{"formula": "monoclinic Mg2GeSiN4(010) surface", "sg": "Pc", "xc": "r2SCAN", "surface energy [J/m²]": 1.9}